{"compound": "non-crystalline InGaZnO4", "system": "reaction Ga-O + HF → Ga-F + H-O of one molecule with one Ga-O bond, at one 1.9 Å bond picked as typical, with the attacked Ga bonded to 5 O, and the leaving O to 1 Ga and 3 In at angles of 95°, 97° and 134° to the bond, in the product", "method": "r2SCAN+rVV10", "remark": "a learned potential made the glass; other bonds change too; the molecule falls apart with no barrier; the attacked bond doesn't fully break", "Bader charge of the attacked Ga [e]": 1.98, "Bader charge of the leaving O [e]": -1.34, "Bader charge of the molecule's F [e]": -0.82, "Bader charge of the transferred H [e]": 0.64}
{"compound": "neutral V atom interacting with a neutral Pd atom in vacuum", "system": "lowest state found, V(r)/(Z_1Z_2e²/4πε_0r)", "method": "scalar-relativistic r2SCAN", "remark": "not checked against measurements; r2SCAN's free V atom has a configuration that isn't the lowest in CCSD(T)", "screening function (0.9 Å apart)": 0.0109, "screening function (1 Å apart)": 0.00739, "screening function (1.1 Å apart)": 0.00495, "screening function (1.2 Å apart)": 0.00325, "screening function (1.3 Å apart)": 0.00206, "screening function (1.4 Å apart)": 0.00125}
{"compound": "a-InGaZnO (In:Ga:Zn = 10:1:1)", "system": "O atom (bonded to 4 In; 3.46 Å from the defect) at interstitial H (charge +1; as a hydroxyl; nearest metals Zn at 2.2 Å, In at 2.6 Å, In at 2.7 Å, In at 2.8 Å and In at 2.9 Å)", "method": "HSE06 on r2SCAN geometries", "remark": "such values missed their lab check; a learned potential made the glass", "quadrupole coupling C_Q of ¹⁷O [MHz]": 2.66}
{"compound": "neutral Ga atom interacting with a neutral Ru atom in vacuum", "system": "lowest electronic state found, classical scattering, repulsive part of the potential, Ga projectile on a stationary Ru target, lab-frame energy", "method": "scalar-relativistic r2SCAN", "remark": "not checked against measurements", "nuclear stopping cross section (at 169 eV) [eV Å²]": 345, "nuclear stopping cross section (at 507 eV) [eV Å²]": 651, "nuclear stopping cross section (at 1690 eV) [eV Å²]": 1180, "nuclear stopping cross section (at 5070 eV) [eV Å²]": 1940}
{"compound": "(111)_fcc/(0001)_hcp interphase boundary between Ag and Ru", "system": "stacking from bottom to top, 12:13 coincidence cell, strain ≤ 1.6%, close-packed rows rotated by 16° from one crystal to the next", "method": "LAK + Landauer transport", "remark": "the same calculation in r2SCAN missed its lab check; an idealized interface", "specific resistance [fΩ m²]": 1.90, "mean electron reflection probability (incident from the lower Ag) [%]": 58.3, "mean electron reflection probability (incident from the upper Ru) [%]": 78.5, "Landauer conductance per area [×10¹⁵ S/m²]": 0.3603}
{"compound": "clean (0001) surface of ruthenium", "system": "surface Ru atom (bonded to 9 Ru, and to N of the adsorbate; 0.1 Å above the adsorbate-free surface's top heavy atom; one of 3 alike) beside intact adsorbed NO, coverage = 0.99/nm2", "method": "r2SCAN on r2SCAN+rVV10 geometries", "Bader charge of Ru (ground state) [e]": 0.15, "Bader charge of Ru (with the core hole, counting its charge) [e]": -0.15}
{"compound": "bilayer of a-SiO2 on top of a-InGaZnO4", "system": "O vacancy (charge 0; 3.0 Å into the amorphous SiO2 from the interface; nearest its centre are Si at 1.3 Å, Si at 1.5 Å and O at 2.2 Å) in a stack", "method": "PBEsol on HSE06 geometries", "remark": "atoms' shifts narrowly missed their lab check; one small model of the interface", "initial-state Si 2p binding-energy shift caused by the defect (one atom 3.6 Å from the defect's centre, the higher in value of 2 sorts there) [eV]": 0.04}
{"compound": "alpha-Al2O3", "space_group": "R-3c", "system": "N on O's site, charge +2, spin 1/2, about C1 symmetry, nucleus: O with 1 N at 1.44 Å and 3 Al at 1.86 to 2.15 Å, 1.44 Å from the atom with the most spin", "method": "HSE06", "net p spin on the atom (in its PAW sphere) [electrons]": 0.040}
{"compound": "O-loss channel forming HfO⁻ in DEA to gaseous HfO2", "method": "B2GP-PLYP-D3(BJ)//ωB97X-D3(BJ)", "remark": "not checked against measurements", "thermochemical threshold energy at 0 K [eV]": 4.97}
{"compound": "SO2 adsorbed on the clean Ir(111) surface", "system": "molecular adsorption, coverage 0.98 nm⁻²", "method": "r2SCAN+rVV10", "deformation energy of the surface [eV]": 0.21, "deformation energy of the adsorbate [eV]": 0.30, "interaction energy of the deformed adsorbate and surface [eV]": -2.58, "nonlocal dispersion term of the adsorption energy [eV]": -0.33, "zero-point energy change on adsorption [eV]": 0.06, "highest harmonic wavenumber of the adsorbate [cm-1]": 1249}
{"compound": "vacancy on an O site in a stack of (010)-oriented monoclinic HfO2 between Mo(110) electrodes, enriched by 5.6 O atoms per square nanometre", "system": "interface #2, 1.7 Å from the electrode's outermost atomic layer, first shell of 2 Hf and 2 Mo, 9.4×10¹³/cm²", "method": "HSE06", "remark": "one site in one model; only its sign was checked against measurements", "shift of the electron barrier (positive if the effective work function rises) [eV]": -0.07}
{"compound": "gas-phase electron-impact dissociative ionization e + COS → CO⁺ + S + 2e", "method": "CCSD(T)//ωB97X-D3(BJ)", "remark": "not checked against measurements", "thermochemical threshold energy at 0 K [eV]": 17.06}
{"compound": "Ta/N co-substituted polar orthorhombic HfO2, Ta at 3.12% of the cation sublattice and N at 1.56% of the anion sublattice", "system": "zero pressure, single Hf31TaO63N SQS realization, uniform (no nucleation or domain walls) switching via Pbcm with through-plane O displacement past the cations", "method": "r2SCAN+rVV10", "remark": "this method missed its lab check; real films switch at far lower fields", "intrinsic coercive field from the path's steepest slope (forward) [MV/cm]": 19.8, "intrinsic coercive field from the path's steepest slope (backward) [MV/cm]": 19.2}
{"compound": "reaction Ti(C6H6)* → Ti(cyclo[CCHCHCHCHCH])* + H* on Si-terminated C49-TiSi2(021) (axes a < c < b)", "method": "harmonic transition-state theory on r2SCAN+rVV10//rev-vdW-DF2", "remark": "the same calculation in rev-vdW-DF2 missed its lab check on barriers", "log10 of the forward rate constant in s⁻¹ (200 °C)": -7.9, "log10 of the forward rate constant in s⁻¹ (300 °C)": -4.3, "log10 of the forward rate constant in s⁻¹ (400 °C)": -1.8, "log10 of the backward rate constant in s⁻¹ (300 °C, per site at unit coverages)": -1.6}
{"compound": "scandium monosilicide", "space_group": "Cmcm", "system": "interstitial Si", "method": "PBEsol", "remark": "the same calculation in r2SCAN missed its lab check on diffusion in compounds; a lower path may exist", "migration barrier (along b) [eV]": 2.02, "activation energy of diffusion, formation plus migration (along b, stoichiometric crystal at 300 °C) [eV]": 4.97}
{"compound": "neutral Na atom interacting with a neutral S atom in vacuum", "system": "spin treatment: unrestricted, state: lowest found", "method": "scalar-relativistic r2SCAN", "net number of unpaired spins (0.9 Å apart)": 1, "net number of unpaired spins (1 Å apart)": 1, "net number of unpaired spins (1.1 Å apart)": 1, "net number of unpaired spins (1.2 Å apart)": 1, "net number of unpaired spins (1.3 Å apart)": 1, "net number of unpaired spins (1.4 Å apart)": 1}
{"compound": "β-silicon nitride", "space_group": "P63/m", "system": "P-P pair (P_Si–P_Si), charge -1, spin 1/2, about C1 symmetry, nucleus: N with 2 Si at 1.64 Å, 2.45 Å from the atom with the most spin", "method": "HSE06", "remark": "this charge is never the stable one", "isotropic ¹⁴N hyperfine coupling a [MHz]": 35.6, "axial ¹⁴N hyperfine coupling b (A∥ = a + 2b) [MHz]": 4.49, "quadrupole coupling eQVzz/h of ¹⁴N [MHz]": -1.36, "field-gradient asymmetry η": 0.51, "net spin on the atom (in its Voronoi cell) [electrons]": 0.102, "net s spin on the atom (in its PAW sphere) [electrons]": 0.012}
{"compound": "non-crystalline In-Zn oxide of metal composition In:Zn = 1:5", "system": "O atom (bonded to 2 In and 2 Zn; 3.62 Å from the defect) at an O vacancy (charge +2; the missing O was bonded to 3 In and 2 Zn; nearest metals In at 2.5 Å, In at 2.5 Å, Zn at 2.5 Å, In at 2.6 Å and Zn at 2.7 Å)", "method": "r2SCAN", "remark": "not checked against measurements; a learned potential made the glass; without the cell's charged background, about 0.2 eV higher per unit of positive charge; with the core hole its sign may differ", "initial-state O 1s binding-energy shift (relative to its element's mean in the defect-free film) [eV]": 0.13, "initial-state O 1s binding-energy shift (relative to the same atom without the defect) [eV]": 0.25}
{"compound": "reaction H2O + Zr(OH)3(OZr(OH)3) → 2 Zr(OH)4 in aqueous solution", "system": "1 M in pure H2O, no dissociation, no explicit solvent waters", "method": "ωB97M-V/SMD//B3LYP-D4", "remark": "checked against only a few measurements", "Gibbs energy of reaction at 25 °C [kJ/mol]": 3.5, "electronic energy of reaction [kJ/mol]": 39.0}
{"compound": "rutile tin dioxide", "system": "Ti at the Sn position, most stable geometry for each charge state", "method": "HSE06", "remark": "not checked against measurements", "relaxation volume (charge +1, Fermi level at the valence band top) [Å³]": -3.5, "relaxation volume (charge +1, Fermi level at the conduction band bottom) [Å³]": 5.3}
{"compound": "tellurium-doped Hf0.5Zr0.5O2, monoclinic P21/c polymorph, 3.12% cation-site doping", "system": "stress-free, Zr16Hf15TeO64 SQS supercell, one configuration", "method": "HSE06 on r2SCAN+rVV10 geometries", "remark": "not checked against measurements", "energy relative to the polar Pca21 phase [meV per formula unit]": -68.6}
{"compound": "HfZrO4", "space_group": "P21", "system": "interstitial B, an ordered alloy", "method": "HSE06", "remark": "a lower state may be missing; a further charge may be stable; this method missed its lab check", "highest stable charge [e]": 3, "lowest stable charge [e]": -1}
{"compound": "wurtzite ZnO", "space_group": "P63mc", "system": "vacancy of O next to a vacancy of Zn, charge +1, spin 1/2, about C1 symmetry, nucleus: Zn with 4 O at 1.93 to 2.00 Å, 2.0 Å from the atom with the most spin, the higher in isotropic coupling's size of 2 such", "method": "PBEsol on HSE06 geometries", "remark": "the isotropic part lacks core polarization", "isotropic ⁶⁷Zn hyperfine coupling a [MHz]": -13.0, "axial ⁶⁷Zn hyperfine coupling b (A∥ = a + 2b) [MHz]": 2.51}
{"compound": "wurtzite beryllium oxide", "system": "H at the O position, dopant-favourable growth limit, (Δμ_H, Δμ_O) = (-0.71, -5.95) eV with respect to the elements", "method": "r2SCAN with HSE06 band edges", "remark": "not checked against measurements", "formation energy with Fermi level at valence band top (charge +1) [eV]": -3.32, "formation energy with Fermi level at valence band top (charge 0) [eV]": 4.16, "formation energy with Fermi level at valence band top (charge -1) [eV]": 11.12, "formation energy with Fermi level in mid gap [eV]": 1.46}
{"compound": "perovskite BaZrO3 with 1 Ba replaced by Ca in a supercell of 8 formula units", "system": "stress-free, space group Pm", "method": "r2SCAN+rVV10", "remark": "not checked against measurements", "mean bond length of Ba [Å]": 2.924, "shortest bond of Ba [Å]": 2.734, "effective coordination number of Ba": 11.2, "largest displacement of Ba from its ideal site [Å]": 0.08, "mean bond length of Ca [Å]": 2.561, "shortest bond of Ca [Å]": 2.498}
{"compound": "the gas-phase silylation MoF6 + Si2H6 → Mo(SiH3)F5 + SiH3F", "method": "transition-state theory with Eckart tunneling on r2SCAN-D4//ωB97X-D3(BJ)", "remark": "not checked against measurements", "log10 of the rate constant in cm³ molecule⁻¹ s⁻¹ (100 °C, high-pressure limit)": -37.5, "log10 of the rate constant in cm³ molecule⁻¹ s⁻¹ (200 °C, high-pressure limit)": -32.7, "log10 of the rate constant in cm³ molecule⁻¹ s⁻¹ (300 °C, high-pressure limit)": -29.5, "log10 of the rate constant in cm³ molecule⁻¹ s⁻¹ (400 °C, high-pressure limit)": -27.2}
{"compound": "amorphous SiO2 surface model (OH coverage = 4.1 nm⁻²)", "system": "band of the rock of CH3 bonded to N (mixed with the rock of CH3 bonded to C; the lower in wavenumber of 2 such; 4 modes per cell) at the reacting site before the step O-H* + O-Hf(NEtMe)3* → (O)2Hf(NEtMe)2* + HNEtMe (earlier: Hf(NEtMe)4 binds at O-H and loses NEtMe as HNEtMe), cell area 1.5 nm²", "method": "rev-vdW-DF2", "remark": "such values missed their lab check in r2SCAN+rVV10; one small patch, and a learned potential made the glass", "harmonic wavenumber (intensity-weighted mean) [cm-1]": 1085}
{"compound": "a-InGaZnO (In:Ga:Zn = 4:2:3)", "system": "O atom (bonded to 1 Ga and 2 Zn; 2.81 Å from the defect) at interstitial H (charge -1; as a hydroxyl; nearest metals Zn at 2.4 Å, Ga at 2.5 Å, Zn at 3.0 Å, In at 3.2 Å and Ga at 3.3 Å)", "method": "r2SCAN", "remark": "not checked against measurements; a learned potential made the glass; it may ionize in a larger cell; metals trap two of the electrons, and in HSE06 such forms are almost never as stable as charge +1; includes a lasting rearrangement of the glass; without the cell's charged background, about 0.2 eV higher per unit of positive charge; with the core hole its sign may differ", "initial-state O 1s binding-energy shift (relative to its element's mean in the defect-free film) [eV]": -0.05, "initial-state O 1s binding-energy shift (relative to the same atom without the defect) [eV]": -0.09}
{"compound": "zinc-blende Ge0.5Si0.5", "system": "Nb at the Si position, ordered cell, defect charge -1, 2S = 2, no phonon scattering by free carriers", "method": "PBEsol (partly with r2SCAN force constants) + T-matrix and Boltzmann transport", "remark": "the same calculation in r2SCAN missed its lab check on dopants that give free carriers; leaves out scattering by the defect's spin or reorientation; from a small supercell, whose images affect the defect strongly; the real, disordered material conducts heat much less well", "lattice thermal conductivity at 300 K (1e17 defects/cm³) [W/(m K)]": 107, "lattice thermal conductivity at 300 K (1e18 defects/cm³) [W/(m K)]": 98.1, "lattice thermal conductivity at 300 K (1e19 defects/cm³) [W/(m K)]": 71.8, "lattice thermal conductivity at 300 K (1e20 defects/cm³) [W/(m K)]": 36.7, "lattice thermal conductivity at 300 K (1e21 defects/cm³) [W/(m K)]": 13.9}
{"compound": "amorphous HfO2 with 6.7 OH per nm²", "system": "(cyclopentadienyl)tris(dimethylamido)hafnium adsorbed on a full inhibitor layer of HCOOH (bound by HCOOH + OH* → CHO2* + H2O; 6.7 per nm²), 1.19 nm² cell", "method": "r2SCAN+rVV10", "remark": "not checked against measurements; one patch of a glass that a learned potential made", "molecular adsorption energy (negative if bound) [eV]": -1.05}
{"compound": "reaction MoCp(CO)2* → MoCp(CO)* + CO* on Mo(321)", "method": "rev-vdW-DF2", "remark": "the saddle has no imaginary mode on a rigid slab", "Mo-C distance in the transition state (breaking bond) [Å]": 2.88, "net Bader charge on the adsorbate in the transition state [e]": -2.36, "zero-point correction to the forward barrier [eV]": 0.01}
{"compound": "wurtzite InN", "space_group": "P63mc", "system": "P on In's site, charge +2, no free-carrier scattering, 1e20 defects/cm³, averaged over directions", "method": "PBEsol (partly with r2SCAN force constants) + T-matrix and Boltzmann transport", "remark": "the same calculation in r2SCAN missed its lab check on dopants that give free carriers; the defect's scattering is probably a little low; the host's gap nearly or wholly closes in this functional", "lattice thermal conductivity at 300 K (free paths limited by boundaries to 20 nm) [W/(m K)]": 8.55, "lattice thermal conductivity at 300 K (free paths limited by boundaries to 100 nm) [W/(m K)]": 17.6, "lattice thermal conductivity at 300 K (free paths limited by boundaries to 1000 nm) [W/(m K)]": 33.3}